Relaxed structures from a DFT study of interstitial H near the interface of Al2SiO5 on GaN(0001)

They can include metastable forms and reference structures, such as a clean host or a free molecule. Learned potentials proposed many of the starting structures, and made any amorphous part.

A periodic cell (Al30Ga75H5N75O76Si15, charge +1), relaxed in HSE06:
276
Lattice="11.4785 0 0 -0.4415 11.47 0 0.5053 -0.5656 23.5528" pbc="T T T"
N 3.589 0.944 0.038
N 7.239 8.611 0.042
N 1.018 10.154 0.04
N 0.464 1.684 0.065
N 2.685 3.986 0.072
N 8.068 5.565 0.082
N 10.295 7.858 0.063
N 9.387 10.882 0.078
Ga 8.461 0.74 0.505
Ga 5.389 1.509 0.51
Ga 3.637 7.548 0.539
Ga 10.675 3.027 0.645
Ga 7.564 3.745 0.553
Ga 4.501 4.527 0.586
Ga 1.406 5.298 0.642
Ga 9.867 6.012 0.621
Ga 6.689 6.832 0.629
Ga 5.848 9.844 0.557
Ga 2.84 10.586 0.622
Ga 2.243 2.215 0.694
Ga 0.592 8.336 0.671
Ga 8.934 9.094 0.728
Ga -0.337 11.407 0.734
N 8.473 0.698 2.48
N 5.399 1.456 2.482
N 7.597 3.751 2.515
N 4.507 4.51 2.549
N 3.616 7.576 2.525
N 5.844 9.889 2.517
N 2.293 2.206 2.612
N 10.688 2.994 2.586
N 1.425 5.307 2.581
N 9.826 6.051 2.568
N 6.719 6.82 2.578
N 0.566 8.347 2.588
N 8.948 9.11 2.636
N 2.762 10.629 2.559
N -0.341 11.389 2.637
Ga 6.716 0.195 3.171
Ga 3.647 0.942 3.205
Ga 8.909 2.479 3.177
Ga 5.833 3.241 3.167
Ga 2.751 4.01 3.203
Ga 11.14 4.778 3.222
Ga 8.043 5.536 3.184
Ga 4.944 6.299 3.175
Ga 1.888 7.072 3.238
Ga 10.274 7.827 3.237
Ga 7.155 8.602 3.206
Ga 4.084 9.348 3.187
Ga 1.007 10.127 3.247
Ga 9.351 10.907 3.231
Ga 0.528 1.717 3.253
N 6.723 0.19 5.128
N 8.926 2.473 5.128
N 5.835 3.241 5.12
N 8.05 5.535 5.137
N 4.947 6.3 5.129
N 4.075 9.36 5.142
N 3.633 0.941 5.155
N 0.54 1.706 5.192
N 2.745 3.999 5.154
N 11.145 4.769 5.16
N 1.872 7.072 5.176
N 10.272 7.839 5.176
N 7.159 8.604 5.153
N 0.993 10.131 5.185
N 9.368 10.9 5.169
Ga 11.576 -0.08 5.832
Ga 8.485 0.699 5.794
Ga 5.396 1.464 5.778
Ga 2.313 2.219 5.813
Ga 10.688 2.986 5.789
Ga 7.6 3.746 5.766
Ga 4.513 4.519 5.774
Ga 1.434 5.281 5.798
Ga 9.819 6.046 5.779
Ga 6.71 6.809 5.767
Ga 3.646 7.577 5.8
Ga 0.559 8.351 5.83
Ga 8.927 9.108 5.796
Ga 5.833 9.875 5.792
Ga 2.76 10.628 5.824
N 8.499 0.695 7.74
N 5.386 1.47 7.723
N 10.699 2.984 7.735
N 7.604 3.741 7.716
N 4.506 4.519 7.723
N 1.438 5.283 7.741
N 9.833 6.046 7.718
N 6.707 6.805 7.715
N 3.647 7.572 7.742
N 8.933 9.101 7.746
N 5.828 9.876 7.742
N 11.571 -0.088 7.793
N 2.308 2.212 7.777
N 0.571 8.365 7.779
N 2.751 10.623 7.784
Ga 6.719 0.203 8.343
Ga 8.054 5.541 8.306
Ga 3.645 0.931 8.406
Ga 0.526 1.705 8.391
Ga 8.938 2.482 8.371
Ga 5.826 3.256 8.36
Ga 2.755 4.012 8.39
Ga 11.154 4.767 8.355
Ga 4.947 6.288 8.398
Ga 1.892 7.066 8.39
Ga 10.277 7.831 8.363
Ga 7.157 8.587 8.359
Ga 4.072 9.335 8.43
Ga 9.351 10.875 8.42
Ga 0.994 10.145 8.471
N 8.077 5.551 10.231
N 6.714 0.232 10.266
N 8.953 2.497 10.331
N 5.819 3.271 10.307
N 11.169 4.76 10.304
N 1.899 7.059 10.322
N 10.314 7.817 10.3
N 7.147 8.572 10.297
N 3.645 0.925 10.373
N 0.509 1.699 10.355
N 2.742 4.01 10.358
N 4.942 6.264 10.355
N 4.071 9.305 10.386
N 9.313 10.864 10.397
N 0.983 10.176 10.485
Ga 9.833 6.043 10.848
Ga 5.409 1.474 10.933
Ga 2.293 2.209 10.882
Ga 7.602 3.799 10.852
Ga 6.723 6.781 10.883
Ga 0.587 8.328 10.945
Ga 5.849 9.888 10.892
Ga 11.489 -0.058 11.038
Ga 8.443 0.721 10.953
Ga 10.704 3.011 10.972
Ga 4.501 4.512 11.034
Ga 1.433 5.305 10.952
Ga 8.914 9.024 10.994
Ga 3.642 7.523 11.109
Ga 2.818 10.606 11.108
H 9.035 8.663 12.481
O 6.013 10.333 12.607
O 2.248 2.077 12.747
O 7.579 3.831 12.702
O 9.794 5.669 12.693
O 6.85 6.407 12.67
O 8.35 1.087 12.823
O 5.465 1.825 12.798
O 0.978 8.196 12.76
O 11.092 0.378 12.892
O 11.116 3.161 12.879
O 4.159 4.165 12.909
O 1.178 5.462 12.854
O 3.568 7.071 12.889
O 3.293 10.526 12.886
Al 7.123 2.265 13.412
Al 0.622 1.777 13.507
Al 11.139 4.835 13.483
Al 8.197 5.431 13.498
Al 3.876 2.247 13.589
Al 2.149 6.658 13.775
Al 9.513 0.192 13.869
O 8.159 10.095 14.003
Si 6.473 10.076 14.087
Si 0.572 8.826 14.191
Al 6.364 7.049 14.267
Si 4.283 4.776 14.434
Si 2.877 10.832 14.391
O 10.516 8.873 14.492
O 1.359 10.201 14.472
O 8.137 7.038 14.605
O 5.964 8.653 14.626
O 3.478 0.932 14.697
O 5.552 5.621 14.836
Al 8.848 8.632 14.832
O 8.756 4.495 14.885
O 7.151 2.4 15.088
O 4.126 3.258 15.121
O 2.937 5.487 15.095
O 1.175 7.539 15.082
O 6.507 -0.288 15.158
O 0.793 1.705 15.175
O 11.186 5.266 15.261
O 9.725 0.761 15.449
O 3.576 10.3 15.841
Si 9.764 4.778 16.034
Al 0.094 6.771 16.414
O 8.628 9.21 16.414
Al 1.114 0.91 16.605
Si 6.722 2.44 16.581
Al 5.204 11.064 16.638
Al 3.748 2.336 16.68
O 5.376 1.492 16.84
O 10.079 3.411 16.899
Al 2.714 4.965 16.918
O 0.801 10.646 16.912
Al 9.506 1.33 17.001
O 1.663 3.516 16.983
O 9.705 6.139 16.961
O 6.589 3.882 17.233
O 2.743 1.015 17.321
O 1.455 6.166 17.419
O 11.204 8.178 17.39
Al 2.682 10.667 17.384
O 7.818 1.629 17.553
O 3.977 3.852 17.702
O 3.904 6.641 17.707
Al 11.651 3.271 17.763
O 6.704 6.796 17.782
Si 8.164 9.692 17.822
O 6.551 10.12 17.762
O 11.294 1.411 17.901
Si 0.416 9.46 17.962
O 9.389 -0.291 18.217
Al 8.433 6.752 18.222
O 2.047 9.067 18.188
O 4.237 10.795 18.21
Al 2.407 7.319 18.373
Al 5.518 4.068 18.586
Si 5.311 6.903 18.555
O 8.466 8.452 18.827
O 11.3 4.121 19.244
Al 5.47 10.078 19.221
O 11.27 10.209 19.217
Al 10.756 0.153 19.252
O 8.819 5.342 19.282
O 4.977 8.309 19.347
Al 7.523 1.737 19.399
O 9.137 2.575 19.519
O 6.171 2.811 19.642
O 5.338 5.57 19.561
Si 9.726 4.121 19.701
O 7.103 0.069 19.963
O 2.128 7.127 20.075
H 2.539 8.328 20.54
O 10.675 0.915 20.9
O 5.34 10.045 21.094
O 2.343 4.729 21.222
O 2.864 9.069 21.225
O 1.749 -0.32 21.32
O 1.399 2.593 21.312
O 10.087 3.863 21.33
O 9.422 7.3 21.305
O 8.024 9.841 21.349
O 7.63 1.952 21.356
O 4.591 2.596 21.424
O 6.367 7.469 21.36
Al 9.409 2.165 21.529
Si 6.218 2.925 21.523
Al 0.443 4.234 21.542
O 6.676 4.466 21.5
Al 5.645 5.855 21.516
O 0.388 6.08 21.464
Si 2.378 6.325 21.524
O 4.021 6.711 21.506
Al 4.71 8.416 21.517
O 0.244 8.673 21.457
Si 6.758 10.812 21.489
Al 7.948 8.126 21.702
Al 0.801 1.03 21.772
Al 3.041 3.213 21.785
Si 10.896 7.332 21.876
Si 1.459 9.666 21.863
H 4.055 0.396 22.572
H 8.539 5.005 22.616
H 9.885 10.246 22.614
N 7.18 -0.334 23.258
N 9.46 1.945 23.424
N 6.305 2.702 23.423
N 2.314 6.527 23.368
N 11.688 4.193 23.494
N 5.464 5.727 23.523
N 4.614 8.755 23.46

A periodic cell (Al30Ga75H5N75O76Si15, net moment 1 μB), relaxed in HSE06:
276
Lattice="11.4785 0 0 -0.4415 11.47 0 0.5053 -0.5656 23.5528" pbc="T T T"
N 3.63 0.913 0.043
N 2.733 3.915 0.005
N 1.023 10.125 0.039
N 0.499 1.646 0.068
N 8.115 5.543 0.118
N 10.306 7.841 0.079
N 7.253 8.579 0.051
N 9.404 10.857 0.083
Ga 8.488 0.71 0.502
Ga 5.422 1.487 0.469
Ga 4.508 4.514 0.543
Ga 3.654 7.529 0.528
Ga 7.628 3.728 0.585
Ga 1.46 5.265 0.607
Ga 9.905 6.008 0.646
Ga 6.719 6.806 0.64
Ga 5.876 9.822 0.557
Ga 2.843 10.557 0.587
Ga 2.281 2.168 0.68
Ga 10.735 2.992 0.673
Ga 0.612 8.319 0.659
Ga 8.951 9.069 0.725
Ga -0.307 11.363 0.72
N 8.493 0.681 2.484
N 5.425 1.445 2.462
N 7.623 3.733 2.539
N 4.525 4.488 2.527
N 3.636 7.556 2.528
N 5.867 9.875 2.525
N 2.314 2.186 2.609
N 10.716 2.971 2.611
N 1.457 5.278 2.565
N 9.85 6.035 2.596
N 6.74 6.801 2.595
N 0.583 8.325 2.592
N 8.963 9.092 2.643
N 2.778 10.611 2.553
N -0.325 11.368 2.638
Ga 6.734 0.183 3.165
Ga 3.67 0.92 3.184
Ga 8.935 2.457 3.185
Ga 5.848 3.224 3.156
Ga 2.774 3.986 3.193
Ga 11.172 4.76 3.219
Ga 8.067 5.523 3.197
Ga 4.959 6.277 3.164
Ga 1.905 7.049 3.224
Ga 10.295 7.816 3.24
Ga 7.171 8.587 3.208
Ga 4.099 9.334 3.173
Ga 1.027 10.107 3.237
Ga 9.37 10.889 3.227
Ga 0.555 1.689 3.253
N 6.733 0.179 5.129
N 3.647 0.926 5.149
N 8.938 2.458 5.139
N 5.845 3.227 5.118
N 4.957 6.283 5.127
N 4.085 9.346 5.14
N 0.554 1.688 5.199
N 2.758 3.983 5.152
N 11.161 4.755 5.165
N 8.061 5.521 5.152
N 1.882 7.055 5.173
N 10.281 7.827 5.186
N 7.168 8.591 5.162
N 1.003 10.116 5.185
N 9.377 10.886 5.174
Ga 11.586 -0.096 5.83
Ga 8.493 0.684 5.796
Ga 5.405 1.451 5.775
Ga 2.327 2.203 5.808
Ga 10.702 2.972 5.788
Ga 7.608 3.731 5.766
Ga 4.523 4.505 5.77
Ga 1.448 5.267 5.795
Ga 9.832 6.033 5.778
Ga 6.717 6.797 5.767
Ga 3.655 7.563 5.791
Ga 0.571 8.337 5.825
Ga 8.935 9.096 5.798
Ga 5.84 9.865 5.789
Ga 2.77 10.615 5.816
N 8.498 0.686 7.746
N 5.387 1.459 7.725
N 10.701 2.974 7.74
N 7.604 3.729 7.721
N 4.508 4.509 7.724
N 1.442 5.273 7.742
N 9.835 6.036 7.722
N 6.706 6.798 7.72
N 3.648 7.563 7.74
N 5.829 9.87 7.745
N 11.57 -0.099 7.796
N 2.31 2.201 7.778
N 0.572 8.356 7.779
N 8.932 9.094 7.753
N 2.752 10.614 7.784
Ga 8.053 5.531 8.304
Ga 6.719 0.195 8.351
Ga 3.645 0.922 8.408
Ga 0.528 1.694 8.391
Ga 8.938 2.471 8.375
Ga 5.825 3.245 8.362
Ga 2.757 4.002 8.389
Ga 11.156 4.758 8.353
Ga 4.945 6.279 8.397
Ga 1.892 7.058 8.387
Ga 10.277 7.823 8.361
Ga 7.155 8.581 8.363
Ga 4.073 9.327 8.427
Ga 9.35 10.868 8.426
Ga 0.993 10.136 8.47
N 8.067 5.545 10.231
N 6.707 0.229 10.278
N 8.945 2.491 10.338
N 5.809 3.264 10.309
N 11.164 4.755 10.304
N 1.888 7.057 10.32
N 10.301 7.813 10.299
N 7.136 8.572 10.306
N 3.636 0.919 10.378
N 0.501 1.691 10.358
N 2.736 4.004 10.359
N 4.931 6.258 10.357
N 4.066 9.301 10.383
N 9.3 10.863 10.406
N 0.971 10.172 10.487
Ga 9.824 6.038 10.843
Ga 5.398 1.469 10.945
Ga 2.283 2.204 10.886
Ga 7.592 3.791 10.854
Ga 6.711 6.777 10.881
Ga 0.573 8.324 10.945
Ga 5.839 9.888 10.91
Ga 11.475 -0.062 11.049
Ga 8.432 0.722 10.977
Ga 10.698 3.006 10.97
Ga 4.494 4.505 11.041
Ga 1.428 5.302 10.952
Ga 8.906 9.021 11.001
Ga 3.63 7.522 11.108
Ga 2.807 10.597 11.106
H 9.027 8.675 12.49
O 5.98 10.354 12.625
O 7.55 3.833 12.701
O 9.777 5.668 12.688
O 6.824 6.406 12.668
O 5.437 1.828 12.807
O 2.221 2.089 12.75
O 1.169 5.462 12.85
O 0.919 8.185 12.763
O 11.054 0.384 12.902
O 8.321 1.103 12.852
O 11.099 3.161 12.877
O 4.143 4.165 12.914
O 3.536 7.087 12.887
O 3.272 10.49 12.881
Al 7.087 2.281 13.441
Al 0.598 1.775 13.509
Al 11.127 4.835 13.471
Al 8.176 5.438 13.49
Al 3.849 2.25 13.608
Al 2.126 6.663 13.787
Al 9.477 0.203 13.908
O 8.118 10.105 14.013
Si 6.433 10.082 14.109
Si 0.522 8.823 14.194
Al 6.34 7.045 14.27
Si 4.255 4.774 14.442
O 1.313 10.206 14.438
Si 2.839 10.819 14.377
O 10.469 8.905 14.506
O 8.113 7.044 14.597
O 5.928 8.647 14.618
O 3.431 0.917 14.67
O 5.536 5.609 14.836
O 8.715 4.485 14.865
Al 8.806 8.643 14.854
O 7.031 2.431 15.118
O 4.065 3.267 15.141
O 2.926 5.517 15.089
O 1.123 7.538 15.082
O 6.458 -0.298 15.196
O 0.746 1.671 15.18
O 11.172 5.237 15.244
O 9.66 0.766 15.496
O 3.521 10.284 15.831
Si 9.742 4.748 16.002
Al 11.548 6.737 16.436
O 8.528 9.223 16.422
Al 0.999 0.774 16.568
Si 6.602 2.415 16.617
Al 5.56 -0.362 16.661
Al 3.533 2.378 16.718
O 10.082 3.349 16.794
O 5.231 1.499 16.854
O 1.75 3.479 16.887
O 9.674 6.103 16.924
O 0.724 10.531 16.867
Al 2.749 5.019 16.953
Al 9.426 1.376 17.05
O 2.625 0.944 17.308
O 6.521 3.832 17.336
O 1.442 6.163 17.411
O 11.119 8.12 17.416
Al 2.6 10.605 17.367
O 7.693 1.583 17.567
Al 11.688 3.217 17.63
O 3.866 6.525 17.674
O 3.919 3.819 17.793
O 6.686 6.74 17.759
O 6.496 10.134 17.838
O 11.279 1.372 17.868
Si 8.112 9.694 17.853
Si 0.357 9.391 17.98
O 9.345 -0.298 18.223
Al 8.419 6.722 18.217
O 1.993 9.019 18.179
O 4.15 10.769 18.213
Al 2.407 7.291 18.446
Si 5.285 6.815 18.517
Al 5.44 4.013 18.672
O 8.423 8.425 18.818
O 11.319 4.126 19.052
O 8.853 5.322 19.246
O 4.868 8.214 19.239
Al 5.334 9.92 19.175
O 11.217 10.187 19.202
Al 10.715 0.139 19.253
O 9.185 2.574 19.301
Al 7.55 1.818 19.46
Si 9.789 4.093 19.596
O 5.327 5.536 19.58
O 6.093 2.821 19.825
O 7.255 0.208 20.111
O 2.09 6.951 20.058
H 3.58 1.257 20.323
O 10.661 0.887 20.903
O 5.411 9.994 20.992
O 3.841 1.743 21.105
O 10.157 3.824 21.228
O 1.69 -0.396 21.291
O 7.814 2.222 21.342
O 1.247 2.606 21.338
O 2.332 4.69 21.292
O 9.415 7.272 21.32
O 6.332 7.5 21.342
O 2.961 9.094 21.35
O 8.072 9.788 21.359
O 6.961 4.679 21.498
Al 5.663 5.863 21.53
O 0.333 6.027 21.5
Si 2.418 6.316 21.496
O 4.046 6.682 21.53
Al 4.618 8.432 21.549
O 0.263 8.624 21.461
Si 6.813 10.765 21.458
Al 9.534 2.169 21.594
Si 6.441 3.158 21.578
Al 0.447 4.237 21.616
Al 2.979 3.111 21.711
Al 7.935 8.082 21.699
Al 0.818 0.983 21.765
Si 1.536 9.588 21.816
Si 10.896 7.306 21.877
H 4.055 0.426 22.577
H 9.904 10.207 22.619
H 8.557 4.997 22.651
N 7.214 -0.354 23.234
N 6.354 2.712 23.4
N 2.333 6.499 23.377
N 9.516 1.924 23.468
N 11.704 4.168 23.545
N 5.498 5.712 23.537
N 4.653 8.739 23.494

A periodic cell (Al30Ga75H5N75O76Si15, charge -1), relaxed in HSE06:
276
Lattice="11.4785 0 0 -0.4415 11.47 0 0.5053 -0.5656 23.5528" pbc="T T T"
N 3.618 0.913 0.034
N 11.185 4.734 0.002
N 4.991 6.28 0.03
N 1.014 10.121 0.044
N 0.491 1.645 0.062
N 2.706 3.922 0.074
N 8.104 5.54 0.133
N 10.293 7.841 0.085
N 7.239 8.566 0.065
N 9.394 10.851 0.081
Ga 5.415 1.499 0.431
Ga 8.481 0.707 0.492
Ga 4.491 4.512 0.532
Ga 3.646 7.521 0.527
Ga 7.605 3.727 0.562
Ga 1.448 5.267 0.609
Ga 9.89 6.003 0.637
Ga 6.704 6.798 0.65
Ga 5.868 9.815 0.557
Ga 2.835 10.554 0.582
Ga 2.264 2.18 0.668
Ga 10.731 2.99 0.664
Ga 0.6 8.318 0.662
Ga 8.937 9.065 0.719
Ga -0.316 11.367 0.704
N 5.418 1.445 2.442
N 8.484 0.677 2.481
N 7.61 3.726 2.53
N 4.521 4.482 2.542
N 3.624 7.556 2.54
N 5.859 9.873 2.529
N 2.304 2.178 2.613
N 10.707 2.967 2.612
N 1.443 5.281 2.581
N 9.839 6.033 2.599
N 6.734 6.8 2.614
N 0.571 8.326 2.6
N 8.953 9.091 2.643
N 2.771 10.61 2.554
N -0.335 11.366 2.632
Ga 5.839 3.221 3.149
Ga 6.723 0.184 3.151
Ga 3.663 0.921 3.17
Ga 0.547 1.686 3.245
Ga 8.925 2.455 3.171
Ga 2.765 3.983 3.177
Ga 11.162 4.759 3.213
Ga 8.056 5.516 3.187
Ga 4.95 6.272 3.156
Ga 1.895 7.049 3.223
Ga 10.283 7.812 3.234
Ga 7.163 8.585 3.206
Ga 4.09 9.331 3.168
Ga 1.017 10.108 3.228
Ga 9.362 10.887 3.218
N 6.725 0.178 5.123
N 3.643 0.924 5.144
N 8.931 2.455 5.133
N 5.84 3.221 5.119
N 2.75 3.98 5.149
N 4.95 6.282 5.13
N 4.079 9.345 5.141
N 0.546 1.685 5.197
N 11.151 4.752 5.166
N 8.053 5.516 5.151
N 1.874 7.055 5.178
N 10.272 7.825 5.186
N 7.161 8.59 5.164
N 0.996 10.116 5.183
N 9.37 10.884 5.17
Ga 11.579 -0.098 5.823
Ga 8.486 0.683 5.786
Ga 5.399 1.448 5.769
Ga 2.321 2.2 5.796
Ga 10.694 2.969 5.779
Ga 7.602 3.727 5.759
Ga 4.516 4.502 5.759
Ga 1.441 5.263 5.784
Ga 9.824 6.03 5.771
Ga 6.71 6.793 5.758
Ga 3.649 7.561 5.784
Ga 0.563 8.336 5.818
Ga 8.928 9.095 5.792
Ga 5.834 9.864 5.781
Ga 2.763 10.615 5.807
N 8.493 0.683 7.74
N 5.383 1.456 7.723
N 10.695 2.97 7.735
N 7.6 3.726 7.718
N 4.504 4.506 7.719
N 1.437 5.27 7.737
N 9.829 6.034 7.718
N 6.702 6.795 7.716
N 3.644 7.561 7.736
N 8.927 9.093 7.749
N 5.825 9.869 7.741
N 11.563 -0.101 7.792
N 2.306 2.198 7.774
N 0.566 8.355 7.775
N 2.747 10.612 7.779
Ga 6.715 0.193 8.346
Ga 11.152 4.755 8.344
Ga 8.048 5.529 8.297
Ga 3.641 0.919 8.402
Ga 0.523 1.691 8.383
Ga 8.933 2.468 8.369
Ga 5.82 3.243 8.354
Ga 2.753 3.999 8.379
Ga 4.941 6.277 8.389
Ga 1.887 7.056 8.376
Ga 10.271 7.822 8.352
Ga 7.15 8.578 8.356
Ga 4.069 9.325 8.418
Ga 9.344 10.867 8.421
Ga 0.988 10.134 8.462
N 8.063 5.542 10.226
N 6.706 0.227 10.273
N 8.942 2.488 10.335
N 5.807 3.262 10.304
N 11.161 4.752 10.296
N 1.885 7.056 10.31
N 10.297 7.811 10.29
N 7.132 8.569 10.3
N 3.634 0.915 10.375
N 0.498 1.688 10.351
N 2.734 4.002 10.351
N 4.929 6.256 10.352
N 4.065 9.298 10.373
N 9.296 10.861 10.402
N 0.967 10.17 10.48
Ga 9.823 6.037 10.834
Ga 5.398 1.467 10.941
Ga 2.281 2.203 10.878
Ga 7.589 3.789 10.85
Ga 1.426 5.301 10.942
Ga 6.709 6.775 10.877
Ga 0.569 8.321 10.935
Ga 5.836 9.885 10.904
Ga 11.471 -0.064 11.045
Ga 8.43 0.719 10.979
Ga 10.696 3.004 10.963
Ga 4.491 4.503 11.035
Ga 8.902 9.018 10.995
Ga 3.626 7.521 11.1
Ga 2.805 10.591 11.099
H 9.024 8.667 12.482
O 5.99 10.355 12.617
O 2.219 2.096 12.739
O 7.551 3.833 12.697
O 9.782 5.669 12.677
O 6.831 6.409 12.665
O 0.908 8.178 12.748
O 5.443 1.828 12.799
O 1.173 5.456 12.838
O 11.051 0.384 12.897
O 8.323 1.104 12.853
O 11.098 3.158 12.866
O 4.147 4.159 12.908
O 3.532 7.085 12.876
O 3.277 10.446 12.867
Al 7.089 2.282 13.443
Al 0.6 1.774 13.5
Al 11.131 4.833 13.462
Al 8.183 5.439 13.485
Al 3.851 2.246 13.601
Al 2.132 6.649 13.785
Al 9.478 0.208 13.919
O 8.124 10.105 14.006
Si 6.439 10.08 14.102
Si 0.522 8.815 14.182
Al 6.348 7.04 14.273
Si 4.26 4.763 14.438
O 1.311 10.199 14.417
Si 2.844 10.798 14.36
O 10.47 8.899 14.495
O 3.437 0.895 14.627
O 8.12 7.046 14.594
O 5.932 8.644 14.605
O 5.542 5.601 14.824
O 8.736 4.485 14.851
Al 8.811 8.646 14.859
O 7.033 2.436 15.118
O 4.067 3.257 15.136
O 2.933 5.51 15.077
O 1.127 7.532 15.069
O 6.465 -0.302 15.189
O 0.749 1.664 15.168
O 11.194 5.229 15.229
O 9.66 0.771 15.506
O 3.524 10.272 15.812
Si 9.765 4.742 15.989
Al 0.082 6.734 16.438
O 8.539 9.25 16.416
Al 1.003 0.765 16.555
Si 6.606 2.412 16.622
Al 5.572 -0.359 16.659
Al 3.536 2.385 16.737
O 5.232 1.496 16.841
O 10.105 3.342 16.769
O 1.769 3.478 16.87
O 9.699 6.107 16.899
O 0.731 10.522 16.852
Al 2.766 5.022 16.958
Al 9.435 1.388 17.068
O 2.633 0.936 17.271
O 6.509 3.829 17.332
O 1.461 6.169 17.402
O 11.128 8.123 17.405
Al 2.609 10.604 17.355
O 7.693 1.572 17.563
Al 11.708 3.21 17.619
O 3.882 6.515 17.635
O 6.718 6.775 17.682
O 3.922 3.814 17.807
O 6.514 10.141 17.846
O 11.301 1.371 17.858
Si 8.129 9.702 17.857
Si 0.371 9.389 17.974
O 9.365 -0.293 18.232
Al 8.435 6.721 18.2
O 2.007 9.017 18.166
O 4.163 10.756 18.187
Al 2.441 7.293 18.442
Si 5.321 6.811 18.459
Al 5.444 3.995 18.693
O 8.448 8.422 18.803
O 11.331 4.141 19.015
O 9.214 2.567 19.249
O 8.876 5.316 19.207
O 4.87 8.2 19.18
Al 5.328 9.899 19.161
O 11.235 10.191 19.193
Al 10.739 0.149 19.262
Al 7.587 1.807 19.48
O 5.387 5.555 19.512
Si 9.81 4.089 19.581
O 6.129 2.785 19.807
O 2.078 6.944 20.043
O 7.303 0.198 20.138
O 10.685 0.898 20.905
O 5.411 9.97 20.974
O 10.189 3.813 21.204
O 1.695 -0.409 21.3
H 3.64 1.691 21.257
O 7.834 2.267 21.325
O 1.298 2.624 21.324
O 2.293 4.702 21.339
O 9.398 7.255 21.329
O 6.284 7.439 21.36
O 2.96 9.069 21.363
O 8.05 9.723 21.37
Si 6.443 3.263 21.532
O 4.842 3.916 21.525
O 7.102 4.739 21.493
Al 5.59 5.726 21.524
O 0.324 6.03 21.507
Si 2.393 6.32 21.496
O 4.019 6.669 21.531
O 0.25 8.621 21.467
Si 6.817 10.73 21.457
Al 9.548 2.175 21.605
Al 0.491 4.221 21.622
Al 4.626 8.391 21.563
Al 0.884 1.017 21.742
Al 3.177 3.181 21.707
Al 7.889 8.015 21.709
Si 1.533 9.576 21.818
Si 10.881 7.301 21.879
H 4.012 0.407 22.57
H 9.898 10.2 22.617
H 8.491 4.996 22.663
N 7.208 -0.366 23.23
N 6.347 2.72 23.357
N 2.32 6.508 23.395
N 9.506 1.922 23.475
N 4.645 8.736 23.504
